MgO:Zn (rock salt, 2 Zn_Mg in 16 f.u.), one quasi-random cell, stress-free, space group Fmmm | r2SCAN+rVV10 (remark: not checked against measurements) | effective coordination number of Mg 6 | largest displacement of Mg from its ideal site 0.00 Å | largest displacement of O from its ideal site 0.03 Å